Compound & Space group & Theory & E$_f$ [eV/atom] \\
\hline
tetragonal MnCu$_4$Se$_4$ & I$\bar{4}$2m, No. 121 & DFT-r2SCAN & -0.34 \\
Rh4IrPt7 & P-3m1 & DFT-r2SCAN & 0.01 \\
Ba2PdPuO6 & R-3 & r²SCAN+U & -2.58 \\
rhombohedral MoV$_6$ & R$\bar{3}$, No. 148 & DFT-r2SCAN & -0.04 \\
orthorhombic Zn$_2$FeZr & Cmcm, No. 63 & DFT-r2SCAN & -0.10 \\
orthorhombic Ga$_7$Fe$_5$Y & Imm2, No. 44 & DFT-r2SCAN & -0.27 \\
rhombohedral AgTlB$_2$Br$_8$ & R$\bar{3}$, No. 148 & r²SCAN+rVV10 & -0.60 \\
triclinic VP$_2$O$_7$ & P$\bar{1}$, No. 2 & r²SCAN+U & -2.46 \\
rhombohedral Sn$_2$AgTeS$_3$ & R$\bar{3}$m, No. 166 & r²SCAN+rVV10 & -0.34 \\
TiNbNi6 & P-6m2 & DFT-r2SCAN & -0.36 \\
Ba2PtInO6 & Fm-3m & DFT-r2SCAN & -1.93 \\
monoclinic VCu$_2$CsBr$_8$ & C2/m, No. 12 & r²SCAN+rVV10 & -0.87 \\
trigonal WTlCsBr$_6$ & P$\bar{3}$1c, No. 163 & r²SCAN+U+rVV10 & -0.96 \\
cubic Bi$_4$Ni$_3$La$_3$ & I$\bar{4}$3d, No. 220 & DFT-r2SCAN & -0.70 \\
tetragonal VRb$_2$Br$_4$Cl$_2$ & I4/mmm, No. 139 & r²SCAN+U+rVV10 & -1.53 \\
monoclinic Nb$_2$ScMgN$_4$ & P2/m, No. 10 & DFT-r2SCAN & -1.48 \\
trigonal HgKCsF$_6$ & P3m1, No. 156 & DFT-r2SCAN & -2.00 \\
rhombohedral SnAlPo & R$\bar{3}$m, No. 166 & r²SCAN+rVV10 & -0.13 \\
orthorhombic Ga$_2$Ni$_5$Co & Pbam, No. 55 & DFT-r2SCAN & -0.23 \\
hexagonal Al$_2$Ag$_3$Sc & P6$_3$/mmc, No. 194 & DFT-r2SCAN & -0.20 \\
monoclinic MnOCl (manganese(III) oxychloride) & P2$_1$/m, No. 11 & r²SCAN+U+rVV10 & -1.68 \\
AlPdV6 & No. 200 & DFT-r2SCAN & -0.18 \\
monoclinic C$_{12}$H$_{17}$NO$_7$ & C2, No. 5 & r²SCAN+rVV10 & -0.44 \\
cubic InRhCoZr & F$\bar{4}$3m, No. 216 & DFT-r2SCAN & -0.58 \\
trigonal Pt$_4$Pd$_7$Ni & P$\bar{3}$m1, No. 164 & DFT-r2SCAN & -0.03 \\
orthorhombic Sc$_5$GeSb$_2$ & Pnma, No. 62 & DFT-r2SCAN & -0.96 \\
monoclinic MnBi$_2$Tl$_3$Se$_6$ & C2/m, No. 12 & r²SCAN+rVV10 & -0.54 \\
orthorhombic AlZn$_2$Hf$_2$ & Cmmm, No. 65 & DFT-r2SCAN & -0.34 \\
cubic Co$_7$Mn$_4$As$_6$ & Im$\bar{3}$m, No. 229 & DFT-r2SCAN & -0.24 \\
tetragonal Fe$_{14}$La$_2$B & P4$_2$/mnm, No. 136 & DFT-r2SCAN & -0.01 \\
rhombohedral Co$_6$Nb$_3$Ta$_4$ & R$\bar{3}$m, No. 166 & DFT-r2SCAN & -0.11 \\
orthorhombic In$_3$Mg$_5$Ba$_2$ & Ibam, No. 72 & DFT-r2SCAN & -0.30 \\